DFT results

At the DFT (r2SCAN) level, B on Ga's site next to Li on Ga's site in wurtzite GaN (P63mc) (charge -1, C1 symmetry, local vibrational mode: the 7th highest of 9, in a phonon gap) (remark: its lab check passed, but had no case like this) shows a harmonic frequency shift on replacing the defect's ⁷Li with ⁶Li of 7.2 cm^-1.

According to DFT (r2SCAN), Si on Y's site next to a vacancy of O in cubic Y2O3 (Ia-3) (charge -1, C1 symmetry, local vibrational mode: the highest of 2, an asymmetric O-Si-O stretch) (remark: its lab check passed, but had no case like this) has a ²⁸Si→³⁰Si isotope shift of the harmonic frequency for the defect's Si atom of -7.6 cm^-1.

According to DFT (r2SCAN), a C–O defect pair (C(i)–O(i)) in 4H-SiC (4H polytype, charge -1, Cs symmetry, local vibrational mode: the 5th highest of 5 found about its light atoms, in a phonon gap) (remark: its lab check passed, but had no case like this) has a harmonic isotopic shift Δν relative to ¹²C on ¹³C labeling of the defect's C atom of -3.7 cm^-1 and a change in harmonic vibrational frequency upon ¹⁸O labeling of the ¹⁶O atom of the defect of -2.6 cm^-1.

According to DFT (r2SCAN), a C–Si defect pair (C(O)–Si(Hf)) in ferroelectric orthorhombic HfO2 (charge +2, at a 4-fold site of O, C1 symmetry, local vibrational mode: the 3rd highest of 3, shared by the defect's C and Si) (remark: its lab check passed, but had no case like this; the structure may be metastable in r2SCAN) has a harmonic isotopic shift Δν relative to ¹²C on ¹³C labeling of the defect's C atom of -11.3 cm^-1, a ²⁸Si→³⁰Si isotope shift of the harmonic frequency for the defect's Si atom of -3.5 cm^-1 and a harmonic isotopic shift on replacing ¹⁶O with ¹⁸O at a site 1.46 Å from the defect's C of -10.6 cm^-1.

At the DFT (r2SCAN) level, a Ga–N defect pair (Ga(Al)–N(i)) in wurtzite AlN (charge -3, C1 but nearly Cs symmetry, local vibrational mode: the only one found about its light atoms, mainly a stretch of Al-N) shows a harmonic wavenumber shift Δν for ¹⁵N-for-¹⁴N substitution at the defect's nitrogen atom of -7.4 cm^-1.

According to DFT (r2SCAN), a N–O defect pair (N(Ge)–O(i)) in diamond-cubic Ge (at the measured lattice, charge -1, C1 symmetry, local vibrational mode: the 3rd highest of 4) has a harmonic wavenumber shift Δν for ¹⁵N-for-¹⁴N substitution at the defect's nitrogen atom of -17.7 cm^-1.

According to DFT (r2SCAN), C incorporated on the S sublattice (C(S)) in 2H-WS2 (2H polytype, at the measured lattice, charge -2, C3v symmetry, local vibrational mode: the highest of 3, 2-fold degenerate) has a harmonic isotopic shift Δν relative to ¹²C on ¹³C labeling of the defect's C atom of -24.3 cm^-1.